First-principles data

We ran r²SCAN+rVV10 on Ta(NtBu)(NEt2)3 adsorbed on TiN(111), with a full layer of O in the places of the next N (not dissociated, surface concentration 0.68E14 cm-2) (remark: an idealized termination; a bond of the surface opens) and found that its shortest bond from adsorbate N to surface Ti is 2.07 Å, its largest change in Ta-N bond length on adsorption is 0.201 Å and its largest change in C-N bond length on adsorption is 0.054 Å.